DFT results

1. VNbO4 [P-6m2]: EV93 density of states within about 0.4 eV of the Fermi level 0.502 states/eV per atom, spin polarisation near the Fermi level -10.61 %, largest spin moment on one atom 0.860 μB